First-principles data

1. AgMgZn$_{4}$ [P-6]: rVV10 (remark: doubtful: the cell and its end members may not have kept one structure) ΔH$_{mix}$ relative to AgZn$_{5}$ (P-62m) and AgMg$_{5}$ (P-62m) -37.79 meV/atom